Simulation summary

r2SCAN+rVV10 shifted to the HSE06 gap gives Nd3S2Br5 (Pnma) a refractive index at 589 nm (along a) of 2.33, a refractive index at 589 nm (along b) of 2.31 and a refractive index at 589 nm (along c) of 2.26.